Computed values

Compound  Symmetry  Functional  Result
orthorhombic Y$_2$Co$_2$Cu  Immm  r²SCAN  Y 4d contribution to N(E$_F$) in states per eV per Y atom 0.55; Co 3d contribution to N(E$_F$) in states per eV per Co atom 0.42; Cu 3d contribution to N(E$_F$) in states per eV per Cu atom 0.074
tetragonal Mo$_2$AlB$_2$  P4/mbm  r²SCAN  Mo 4d contribution to N(E$_F$) in states per eV per Mo atom 0.92; Al 3p contribution to N(E$_F$) in states per eV per Al atom 0.12; B 2p contribution to N(E$_F$) in states per eV per B atom 0.089